- amorphous In-Ga-Zn-O (In:Ga:Zn = 3:2:1), O atom (bonded to 2 In and 1 Ga; 3.30 Å from the defect) at interstitial H (charge +1; as a hydroxyl; nearest metals In at 2.4 Å, In at 2.6 Å, Ga at 2.6 Å, Ga at 2.6 Å and Zn at 2.7 Å): LAK on r2SCAN geometries (remark: such values missed their lab check; a learned potential made the glass) ¹⁷O quadrupole coupling constant (C_Q) 4.45 MHz
- the fcc Ir(111) / about 15 Å of melt-quenched TiN / fcc Ir(111) junction, the lowest in energy of 3 small samples, listed from the bottom up, close-packed rows parallel, the two leads aligned: RPBE (remark: the same calculation in r2SCAN missed its lab check; a learned potential made the glass) unrelaxed work of separation at the weakest rigid cut 3.18 J m-2, relaxed work of separation at the weakest rigid cut 2.60 J m-2, rigid W$_{sep}$ of the interface between lower Ir and TiN 4.64 J m-2, unrelaxed W$_{ad}$, TiN/upper Ir 3.73 J m-2
- polar orthorhombic (Pca21) HfO2 with Ca on 3.12% of the cation sites and compensating vacancies on 1.56% of the O sites, (111) film at +3% biaxial strain, one quasi-random Hf31CaO63 cell: HSE06 on r2SCAN+rVV10 geometries (remark: not checked against measurements) theoretical E$_g$ (counting any defect levels) 5.3 eV
- otherwise clean GaAs(111)B-2×2, reaction Cl* → Cl(g) (desorption of a radical) at a surface As adatom, one As neighbor left uncapped, A$_{cell}$ = 1.66 nm²: rev-vdW-DF2//r2SCAN+rVV10 (remark: not checked against measurements) desorption energy, ΔE$_{des}$ 1.64 eV
- VO(OiPr)3 adsorbed on bare Cu(111), coverage 0.67 × 10¹⁴ cm⁻², molecular state: vdW-DF2 (remark: the same calculation in r2SCAN+rVV10 missed its lab check) E$_{ads}$ (negative for stable adsorption) -1.04 eV
- trigonal Pt-Al compound Pt$_2$Al$_3$ (P$\bar{3}$m1), random distribution of aluminum vacancies, 10% of Al sites, equivalent to 6.0 per 100 total lattice sites: DFT-PBEsol d$_{min}$(Pt–Pt) 2.79 Å, shortest Pt–Al distance 2.44 Å, d$_{min}$(Al–Al) 2.79 Å
- w-Al$_{0.75}$Sc$_{0.25}$N with 6.25% Hf and 2.08% compensating vacancies on the cation sublattice, (0001) epitaxial film, -3% biaxial strain, alloy modeled by one Al$_{32}$Sc$_{12}$Hf$_3$N$_{48}$ SQS: r2SCAN+rVV10 mean basal-plane Born effective charge of N (⊥ c) -2.74 e, mean Z*$_{33}$ of N (3 ∥ c) -2.91 e
- ZnO (zinc oxide), Cu$_\text{i}$, charge +1, defect conc. 1E20 cm-3, w/o free-carrier scattering: r2SCAN + T-matrix and Boltzmann transport (remark: this method missed its lab check on dopants that give free carriers; the defect's scattering is probably a little low) ⟨τ$_{ph}$-def⁻¹⟩ at 1.5 THz (IFC perturbation only) 32 ns⁻¹, ⟨τ$_{ph}$-def⁻¹⟩ at 2 THz (IFC perturbation only) 32 ns⁻¹, ⟨τ$_{ph}$-def⁻¹⟩ at 3 THz (IFC perturbation only) 75 ns⁻¹, ⟨τ$_{ph}$-def⁻¹⟩ at 4 THz (IFC perturbation only) 76 ns⁻¹
- amorphous Ga-Zn oxide (Ga:Zn = 5:1), O atom (bonded to 1 Ga and 2 Zn; 3.15 Å from the defect) at an O vacancy holding two H (charge 0; as two H on metals; the missing O was bonded to 3 Ga; nearest metals Ga at 1.6 Å, Ga at 2.0 Å, Ga at 2.1 Å, Ga at 3.5 Å and Ga at 3.5 Å): DFT-r2SCAN (remark: not checked against measurements; a learned potential made the glass; with the core hole its sign may differ) ΔE$_B$(O 1s, initial state) with respect to the pristine-film O average -0.68 eV, initial-state O 1s core-level binding energy shift relative to the same atom in the defect-free structure 0.21 eV
- HfO2 (P21/c), baddeleyite structure, axes a < b < c, β = 100°, in shear on (011) along [100], other stresses relaxed: DFT-r2SCAN initial shear modulus 112 GPa
- clean Mo(110) compared with amorphous SiO$_2$ with an OH density of 4.1 nm⁻², initial uptake of tricarbonyl(trimethylenemethane)ruthenium after the inhibitor pyridine (100 Pa; a full layer wherever it stays), partial pressure of the precursor: 10 Pa: transition-state theory on optB88-vdW//r2SCAN+rVV10 (no better than guessing on published processes) (remark: r2SCAN+rVV10 missed its lab check on sticking probabilities; first steps on ideal surfaces, not a film's selectivity; one patch of a glass that a learned potential made; the reference surface relaxed to a lower form; the slab has a lower form; this approach missed its lab check on selectivity; uptake on Mo(110) may be too high) log10 uptake rate on Mo(110) minus log10 uptake rate on SiO$_2$ at 150 °C -24.8
- formation of the Ir(O)H⁺/O⁻ ion pair in electron collisions with free IrO$_2$H molecules: ωB97M-V//ωB97X-D3(BJ) (remark: not checked against measurements; unsure, as CCSD(T) disagrees) thermochemical onset at 0 K 13.54 eV
- the reaction CHCHCHCHCH* + O* → CHCHCHCHC* + OH* on W(110): rev-vdW-DF2 (remark: this method missed its lab check) E$_{TS}$ − E$_{IS}$, with the reactants adsorbed separately as the initial state 1.20 eV
- a-InGaZnO$_4$ (low density, 4.75 g/cc), Ga atom (bonded to 4 O; 3.91 Å from the defect) at an O vacancy holding two H (charge 0; as two H on metals; the missing O was bonded to 2 In and 1 Ga; nearest metals Ga at 1.7 Å, In at 2.0 Å, In at 2.4 Å, Ga at 3.3 Å and Zn at 3.8 Å): HSE06 on r2SCAN geometries (remark: such values missed their lab check; a learned potential made the glass) C_Q (e²qQ/h) of ⁷¹Ga 22.5 MHz
- 2H-MoSe$_2$, Zr$_\text{Mo}$, atoms exchanged with reservoirs of the pure elements: rev-vdW-DF2 with HSE06 band edges (remark: not checked against measurements) formation energy (E$_F$ = E$_g$/2) -1.16 eV, most stable charge state with the Fermi level at midgap -2 e
- tetragonal Nb$_3$Si$_2$ (niobium silicide) (P4/mbm): rev-vdW-DF2 mean atomic volume 16 Å^3/atom